Calculations on a metal with a share of the trapped electrons at interstitial H (charge -1; with two electrons trapped on metals) in amorphous Ga-Zn-O with Ga:Zn = 1:5 with HSE06 ΔSCF on r2SCAN geometries (remark: not checked against measurements; a learned potential made the glass; some sites may ionize in a larger cell; most sites include a lasting rearrangement of the glass; most sites are probably less stable than at charge +1) yield a 1σ of the Ga 2p CLS (N = 11 sites with Ga as that atom) of 0.29 eV.